Computed values

- Fe2InN (P63/mmc): HSE06 (remark: doubtful: it includes the strain energy of another functional's geometry) formation energy 0.42 eV atom⁻¹
- In2TeSe (P-3m1): PET-OMAD-S+D3(BJ) (machine-learned potential) formation energy -0.30 eV atom⁻¹
- V2RuNi2Si4 (P3m1): SCAN+rVV10 formation energy -0.19 eV atom⁻¹
- Si7Ge2Sn5 (R3m): MACE-MPA-0 (machine-learned potential) formation energy 0.12 eV atom⁻¹